With HISS, we obtain for Pd_In in indium phosphide (spin-polarized, total moment 2 μB at charge state -1 and 1 μB at charge state -2) (remark: the spin is unsure) a mass-weighted structural difference ΔQ = (Σ mi ΔR_i²)^½ between charge states -1 and -2 of 2.69 amu^½ Å and a largest atom displacement on changing charge state, -1/-2 of 0.10 Å.
With HSE06, we obtain for Ni_i in alpha-alumina in R-3c, rhombohedral (spin-polarized, total moment 1 μB at charge state +3 and 2 μB at charge state +2) a mass-weighted structural difference ΔQ = (Σ mi ΔR_i²)^½ between charge states +3 and +2 of 1.40 amu^½ Å and a largest atom displacement on changing charge state, +3/+2 of 0.12 Å.
Calculations on the (Mg_Si–Ti_Si) defect complex in 4H-silicon carbide (both on k sites of Si, spin moment 1 μB in charge state -1 and 0 μB in charge state -2) with HISS yield a mass-weighted structural difference ΔQ = (Σ mi ΔR_i²)^½ between charge states -1 and -2 of 0.85 amu^½ Å and a largest atom displacement on changing charge state, -1/-2 of 0.08 Å.